Calculated properties

Compound & Symmetry & Case & Theory & Remark & Result \\
\hline
non-crystalline Ga-Zn oxide of metal composition Ga:Zn = 5:1 & - & Ga atom (neighbours O at 1.87, 1.88, 1.90, 1.95 and 2.25 Å; nearest metal Ga at 2.89 Å; 2.99 Å from the defect) at an O vacancy with one H 2.9 Å away (charge 0; as H on metal; the missing O was bonded to 3 Ga; the metals nearest to the vacant site are Ga at 1.7 Å, Ga at 1.8 Å, Ga at 2.2 Å, Ga at 3.4 Å and Ga at 3.4 Å) & HSE06 on r2SCAN geometries & not checked against measurements; a learned potential made the glass; this method's Ga and In couplings were 30 to 70% too small in two measured radicals; the isotropic part lacks core polarization; this form is never the stable one in HSE06 & isotropic ⁶⁹Ga hyperfine coupling 77.4 MHz; principal ⁶⁹Ga hyperfine value (smallest in size) 73.7 MHz; principal ⁶⁹Ga hyperfine value (middle in size) 74.0 MHz; principal ⁶⁹Ga hyperfine value (largest in size) 84.5 MHz \\
SiO₂/Si₀.₂₅Ge₀.₇₅(001) stack (unstrained substrate) & - & Ge atom (bonded to 1 Si at 2.50 Å and 2 Ge at 2.54 to 2.56 Å; 0.0 Å from the defect's centre; 0.1 Å into the Si0.25Ge0.75 from the interface) at a Ge dangling bond (backed by two Ge and one Si) (charge -1; 0.1 Å into the Si0.25Ge0.75 from the interface) in a stack & PBEsol ΔSCF on HSE06 geometries & atoms' shifts narrowly missed their lab check; one small model of the interface; the alloy is an ordered stand-in & core-level Ge 2p binding-energy shift (relative to the same atom without the defect) -1.18 eV; initial-state part of the Ge 2p shift (relative to the same atom without the defect) -1.15 eV; final-state (screening) part of the Ge 2p shift (relative to the same atom without the defect) -0.03 eV \\
Ni(CH₂CHCH₂)₂* → Ni(CH₂CHCH₂)* + CH₂CHCH₂* step on a mixed Al/Ni-terminated NiAl(110) slab carrying 5.3 co-adsorbed C₂H₅ per nm² & - & 0.94 nm² surface supercell & r2SCAN+rVV10//rev-vdW-DF2 & the same calculation in rev-vdW-DF2 missed its lab check on clean surfaces' barriers; the layer has a lower arrangement that the search missed; the layer rearranges into a higher form than its reference, and a lower one may exist & activation barrier from the adsorbed reactant 1.68 eV; energy of the transition state relative to the gas-phase reactant 1.06 eV \\
non-crystalline In-Zn oxide of metal composition In:Zn = 1:5 & - & O atom (bonded to 1 In and 3 Zn at 1.93 to 2.26 Å), pristine, quenched model 4 & r2SCAN with semicore states & such values missed their lab check; a learned potential made the glass & quadrupole coupling C_Q of ¹⁷O -1.23 MHz \\
a-GeS₂ & - & one N2 molecule, most favorable site in one cell, center to nearest glass atom 3.03 Å before insertion, shortest contact after insertion 3.17 Å for N–S & PBE0-D3(BJ) on r2SCAN+rVV10 geometries & not checked against measurements; a learned potential made the glass & solution energy (from the free gas, negative if bound) -0.14 eV \\
the aqueous cleavage of the Si-N bond of SiF3-NHSiF3 (a cluster model of silicon nitride) by HF & - & 3 further explicit waters, etchant at 1 mol/L, associative path & PBE0-D3(BJ)/SMD//B3LYP-D4 & this method missed its lab check; the change with temperature is unreliable; ωB97M-V's Si-N barriers are far below those from measured etch rates & log10 of the Eyring rate per bond in s⁻¹ (80 °C, 1 mol/L of etchant) 7.3 \\
m-HfO₂ & - & pair made of a substitutional La impurity at the Hf site and a substitutional W impurity at the Hf site, charge -1, spin 1, about C1 symmetry, nucleus: Hf with 7 O at 2.04 to 2.24 Å, 3.38 Å from the atom with the most spin & r2SCAN on HSE06 geometries & hardly checked against measurements for such a metal; the isotropic part lacks core polarization & isotropic ¹⁷⁷Hf hyperfine coupling a 8.45 MHz; axial ¹⁷⁷Hf hyperfine coupling b (A∥ = a + 2b) 0.23 MHz \\
pristine Ir(111) & - & band of the antisymmetric C-H stretch of CH3 bonded to Si (6 modes per cell) at the reacting site after the step SiHMe3 → SiMe3* + H*, 1.0 nm² supercell & PBEsol & the product may have lower forms & mean length of the stretching bonds 1.106 Å \\
clean copper (110) surface & - & ordered monolayer of the phosphonic acid C4H11O3P (R-PO(OH)2 → RPO3H* + ½ H2, R = butyl), coverage 4.46 molecules nm⁻², 2 per surface cell & optB88-vdW on rev-vdW-DF2 geometries & not checked against measurements; a thicker slab binds a little more weakly & reaction energy per molecule (from the uncoated surface and the gas, negative if favourable) -2.49 eV \\
free-standing graphene sheet with one Si atom on it and a V6 pore (one missing hexagon) whose 6 edge atoms are replaced by O & - & - & RPBE-D3(0) on r2SCAN+rVV10 geometries & r2SCAN+rVV10 missed the one such barrier measured; bonds of the sheet break open; assumes that the spin changes freely; partly strain, at r2SCAN+rVV10's lattice constant & barrier to pass through the sheet from where it lands 2.87 eV; barrier to pass through the sheet from its deepest site 3.10 eV \\
AlN & No. 186 & ordered substitutional alloy with Be occupying 1/8 of the Al sites, B4 parent lattice, cell formula Al₇BeN₈, cell symmetry P3m1, total charge 0, tensile axis [0001], uniaxial stress conditions & r2SCAN & the cell distorts with no load, and only one orientation of that was followed; on a k-mesh that may miss the band edges & calculated band gap (from the highest filled to the lowest empty level, so zero if the guest adds carriers, at 12.5% tensile strain) 0.23 eV; calculated band gap (from the highest filled to the lowest empty level, so zero if the guest adds carriers, at 15% tensile strain) 0.18 eV; calculated band gap (from the highest filled to the lowest empty level, so zero if the guest adds carriers, at 16.5% tensile strain) 0.21 eV; calculated band gap (from the highest filled to the lowest empty level, so zero if the guest adds carriers, at 17.5% tensile strain) 0.25 eV; calculated band gap (from the highest filled to the lowest empty level, so zero if the guest adds carriers, at 18.8% tensile strain) 0.32 eV; calculated band gap (from the highest filled to the lowest empty level, so zero if the guest adds carriers, at 20% tensile strain) 0.45 eV \\
HfZrO₄ & No. 7 & substitutional S impurity at the O site, O site, 2 Hf + 1 Zr neighbours at a mean 2.11 Å, net moment 1 μB at charge +3 and 0 μB at charge +2, metastable form at charge +3 & HISS & one charge is never the lowest (negative U) & mass-weighted displacement ΔQ between the charge states (+3/+2) 3.13 amu^½ Å; largest displacement of an atom between the charge states (+3/+2) 0.28 Å \\
AlCl₂ adsorbate on Rh(100) & - & - & r2SCAN+rVV10//rev-vdW-DF2 & the same calculation in rev-vdW-DF2 missed its lab check; some starts fell apart, so it may be short-lived & formation energy (against Al(s), HCl(g) and H2(g)) -4.66 eV \\
non-crystalline Ga-Zn oxide of metal composition Ga:Zn = 1:1 & - & Zn atom (bonded to 4 O and 1 H; to 4 O without the defect; 1.99 Å from the defect) at interstitial H (charge -1; as H on metal; nearest metals Zn at 1.6 Å, Zn at 2.0 Å, Zn at 3.2 Å, Ga at 3.2 Å and Zn at 3.5 Å) & HSE06 on r2SCAN geometries & such values missed their lab check; a learned potential made the glass; usually not the lowest form at this charge & quadrupole coupling C_Q of ⁶⁷Zn 25.7 MHz \\
triclinic Ge₄SeS₃ & No. 2 & substitutional N impurity at the Se site, alloy with ordered site occupancies, growth conditions best suited to forming the defect, μ_N − μ_N(elemental) = -1.03 eV, μ_Se − μ_Se(elemental) = -0.48 eV & r2SCAN+rVV10 with HSE06 band edges & not checked against measurements & formation energy with Fermi level at valence band top (charge 0) 2.36 eV; formation energy with Fermi level at valence band top (charge -1) 2.56 eV; formation energy with Fermi level in mid gap 1.75 eV \\
reaction Al(CH3CH(CH2)CH3)3* → Al(CH3CH(CH2)CH3)2* + CH3CH(CH2)CH3* on Al-terminated θ-CuAl2(001) precovered with 5.5 I per nm² & - & 1.83 nm² surface supercell & r2SCAN+rVV10//rev-vdW-DF2 & the same calculation in rev-vdW-DF2 missed its lab check on clean surfaces' barriers; the surface itself rearranges; the layer rearranges into a higher form than its reference, and a lower one may exist; the search may have missed a lower arrangement of the layer; only an estimate, as no saddle converged & energy of the transition state relative to the gas-phase reactant 0.08 eV \\
one Br atom on suspended graphene with a hexavacancy whose 6 rim carbons are each passivated by one H & - & at the TS for diffusion through the layer & rev-vdW-DF2 on r2SCAN+rVV10 geometries & the spin state depends on the k-mesh & net spin moment 0.74 μB \\
monoclinic ZrO₂ & - & pair made of a substitutional Ge impurity at the Zr site and a substitutional Hf impurity at the Zr site, charge -1, spin 1/2, about C1 symmetry, nucleus: O with 1 Ge at 1.84 Å, 1 Zr at 2.07 Å and 1 Hf at 2.15 Å, 1.84 Å from the atom with the most spin & r2SCAN on HSE06 geometries & this charge is never the stable one; in a test radical the isotropic part was over 25% off the all-electron value & isotropic ¹⁷O hyperfine coupling a -49.2 MHz; axial ¹⁷O hyperfine coupling b (A∥ = a + 2b) -13.3 MHz \\
one Mg atom on substrate-free monolayer 1H-MoTe₂ with one vacant Mo site & - & as adsorbed, periodic sheet model with 62 atoms & HSE06+rVV10 on r2SCAN+rVV10 geometries & the spin state depends on the k-mesh & highest filled level relative to the vacuum (on the atom's side) -5.22 eV; lowest empty level relative to the vacuum (on the atom's side) -4.90 eV \\
non-crystalline Ga-Zn oxide of metal composition Ga:Zn = 1:5 & - & O atom (neighbours Zn at 1.92 Å (which has 3 O), Zn at 1.99 Å (4 O), Zn at 2.00 Å (4 O), Zn at 2.06 Å (3 O); 2.91 Å from the defect) at an O vacancy holding two H (charge 0; as two H on metals; the missing O was bonded to 2 Ga and 1 Zn; nearest metals Ga at 1.8 Å, Zn at 2.0 Å, Ga at 2.8 Å, Zn at 3.2 Å and Zn at 3.3 Å) & LAK on r2SCAN geometries & such values missed their lab check; a learned potential made the glass; includes a lasting rearrangement of the glass; the sign means little, as η is near 1 & quadrupole coupling C_Q of ¹⁷O -2.25 MHz; field-gradient asymmetry η 0.99 \\
orthorhombic TiSi₂ & No. 70 & substitutional Bi impurity at the Si site & PBEsol on r2SCAN geometries & not checked against measurements & solution energy (against bulk Bi and bulk Si) 2.39 eV \\
the reaction SiCl(CH3)3* → SiCl(CH3)2* + CH3* on W(110) & - & - & optB88-vdW//rev-vdW-DF2 & not checked against measurements & reaction energy (each species adsorbed separately) -1.04 eV \\
hydroxylated α-Al₂O₃(0001) surface with 15.3 bridging OH groups per nm² & - & I atom (in HfI3; bonded to Hf; accepting an H bond from O; one of 3 alike) of the adsorbed product of the step O-H* + HfI4 → O-HfI3* + HI, areal coverage of 0.73 per square nanometer & HSE06 ΔSCF on r2SCAN+rVV10 geometries & its lab check passed, but had no case like this; the product may have lower forms & core-level I 3d5/2 binding energy (from the vacuum level of the adsorbate-free surface, calibrated to one measured line) 623.37 eV \\
hexagonal Ru & No. 194 & pair of off-center substitutional F atoms on Ru sites, supercell of 96 sites, the two F 2.22 Å apart on sites 2.65 Å apart, no host atom adjacent to both, 2 Ru around each & r2SCAN & - & change in the relaxation volume on pairing -0.6 Å³; largest displacement of a host atom 0.07 Å; Bader charge of F -0.66 e; shortest F-Ru distance (the lower of its 2 distinct values) 2.06 Å; shortest F-Ru distance (the higher of its 2 distinct values) 2.08 Å; displacement of F off the lattice site (the lower of its 2 distinct values) 0.77 Å \\